Simulation summary

At the ωB97M-V//r2SCAN+rVV10 level, tetrakis(tert-butoxo)hafnium adsorbed on chlorinated (-111) face of monoclinic-phase HfO2 with 2.3 singly coordinated and 6.9 bridging Cl ligands per nm² (1.31 nm² cell) (remark: not checked against measurements; includes the strain of a crowded layer) shows a non-dissociative adsorption energy (negative if bound) of -1.15 eV. According to rev-vdW-DF2//r2SCAN+rVV10, trimethylgallium adsorbed on a full inhibitor layer of aniline (bound by aniline → C6H6N* + ½ H2; 4.5 per nm²) on bare TiN(100) (1.78 nm² cell) (remark: not checked against measurements) has a non-dissociative adsorption energy (negative if bound) of -0.38 eV.